r²SCAN+rVV10 predicts that a free-standing (001) film of 6 cation layers cut from polar orthorhombic (Pca21) ZrO2 (polar axis c, bare, faces named by its polarization as cut) (remark: not checked against measurements; the film left that phase as it relaxed, and what it became depends on the search) has an average Bader charge on the cations of cation plane 1, counting from the surface with positive polarization charge of 2.60 e, an average Bader charge on the cations of cation plane 2, counting from the surface with positive polarization charge of 2.66 e, an average Bader charge on the cations of cation plane 3, counting from the surface with positive polarization charge of 2.67 e, an average Bader charge on the cations of cation plane 4, counting from the surface with positive polarization charge of 2.67 e, an average Bader charge on the cations of cation plane 5, counting from the surface with positive polarization charge of 2.66 e and an average Bader charge on the cations of cation plane 6, counting from the surface with positive polarization charge of 2.60 e.
RPBE//r²SCAN+rVV10 predicts that the reaction MgCl2(NH3)* + NH3(g) → MgCl2(NH3)2* at a top Mg atom (originally bonded to 5 O) on clean MgO(100) surface (1.41 nm² cell) (remark: not checked against measurements; a state may be metastable) has a ΔE<sub>rxn</sub> for the ligand-uptake step of -0.20 eV.
HSE06-D3(BJ)//r²SCAN+rVV10 predicts that the reaction SiH3CH3(g) → SiH2CH3* + H* (dissociative adsorption) at the two atoms of one dimer (bare Si and bare Si) on clean Si(001)-2×1, with one P atom just under the site (2.36 nm² cell) (remark: not checked against measurements; its electronic state is in doubt) has a ΔE<sub>ads</sub> before reaction (negative if bound) of -0.68 eV and a reaction energy ΔE, separated reactants → product of -2.52 eV.
r²SCAN+rVV10 gives a 5-layer stack of BN in Ab Ca Bc Cb Bc stacking (sites lettered from the bottom, anions in capitals) (remark: not checked against measurements) a per-interface interlayer cohesive energy of 21.45 meV/Å^2, an electrostatic potential difference (vacuum above minus vacuum below) of -244.8 mV and an out-of-plane 2D polarization (positive upward) of -2.168 pC/m.
r2SCAN gives Al-site Si (SiAl) in Al<sub>3</sub>Nb [#139] (the 4d Al site, D022 structure) a relaxation volume V<sub>rel</sub> calculated with a supercell of 256 lattice sites of -3.7 Å3, a nearest defect atom–Al distance of 2.69 Å and a Bader charge of the Si defect atom of -1.51 e.
ωB97M-V//r²SCAN+rVV10 predicts that the reaction O-H* + Mo(NtBu)2(NMe2)2 → O-Mo(NtBu)2(NMe2)* + HNMe2 (Mo(NtBu)2(NMe2)2 = bis(tert-butylimido)bis(dimethylamido)molybdenum) at a full inhibitor layer of acetic acid (bound by AcOH + OH* → C2H3O2* + H2O; 3.4 per nm²) on a-SiO<sub>2</sub> (4.1 OH/nm²) (1.45 nm² cell) (remark: not checked against measurements; an unconfirmed saddle; one patch of a glass that a learned potential made; the slab has a lower form) has a transition-state level, with the zero of energy at the separated reactants of -0.30 eV and a surface reaction barrier starting from the adsorbed state of 0.67 eV.
optB88-vdW//r²SCAN+rVV10 gives the reaction [C4H10O3P]* + Ru(tmm)(CO)3 → [C4H10O3P]Ru(tmm)(CO)2* + CO (Ru(tmm)(CO)3 = tricarbonyl(trimethylenemethane)ruthenium) at a full inhibitor layer of butylphosphonic acid (bound by BuPO3H2 + OH* → PC4H10O3* + H2O; 1.4 per nm²), less one molecule per cell, on amorphous WO<sub>3</sub> surface bearing 4.1 OH groups per square nanometer, a model of the native oxide on W metal (1.46 nm² cell) (remark: not checked against measurements; one patch of a glass that a learned potential made) an E(adsorbed products) − E(separated reactants) of 0.88 eV and an overall energy change of reaction from isolated reactants to isolated products of 1.17 eV.
PBEsol + Landauer transport predicts that S substituting for Co at the Σ3 (112)[1-10] symmetric tilt grain boundary in fluorite CoSi2 (2.89 solute atoms per nm²) (remark: the same calculation in r2SCAN missed its lab check on pure metals' clean boundaries; may not be converged) has a ΔRA relative to the clean boundary of 0.77 fΩ m², an area-normalized resistance of 2.37 fΩ m², a ⟨R⟩, average electron reflection probability of 66.0 % and a conductance per area from the Landauer formula of 0.2780 ×10¹⁵ S/m².